{"compound": "4H-SiC", "space_group": "P6_3mc", "system": "vanadium replacing silicon paired with phosphorus replacing carbon, 4H polytype, charge 0, spin 1, on the quasi-cubic site of C and the quasi-cubic site of Si, about C3v symmetry, nucleus: Si with 4 C at 1.84 to 1.93 Å, 2.69 Å from the atom with the most spin, mean of 3 alike", "method": "HSE06", "remark": "the isotropic part lacks core polarization", "²⁹Si isotropic hf coupling (Axx + Ayy + Azz)/3 [MHz]": -15.1, "²⁹Si dipolar hyperfine coupling T (A∥ = a_iso + 2T) [MHz]": -0.64}
{"compound": "α-quartz SiO2", "space_group": "P3_221", "system": "zirconium replacing silicon paired with carbon replacing silicon, charge -1, spin 1/2, about C1 symmetry, nucleus: Si with 4 O at 1.61 to 1.63 Å, 2.57 Å from the atom with the most spin", "method": "PBEsol on HSE06 geometries", "remark": "a lower, rearranged state exists; the isotropic part lacks core polarization", "²⁹Si isotropic hf coupling (Axx + Ayy + Azz)/3 [MHz]": -7.08, "²⁹Si dipolar hyperfine coupling T (A∥ = a_iso + 2T) [MHz]": -1.46}
{"compound": "diamond cubic Si", "space_group": "Fd-3m", "system": "Bi on Si's site next to a vacancy of Si, charge 0, spin 1/2, about Cs symmetry, nucleus: Si with 4 Si at 2.36 Å, 6.66 Å from the atom with the most spin", "method": "r2SCAN on HSE06 geometries", "remark": "the ground state is unsure; may be spin-contaminated; rough, as it's sensitive to the k-mesh; the isotropic part lacks core polarization", "²⁹Si isotropic hf coupling (Axx + Ayy + Azz)/3 [MHz]": 24.1, "²⁹Si dipolar hyperfine coupling T (A∥ = a_iso + 2T) [MHz]": 4.06}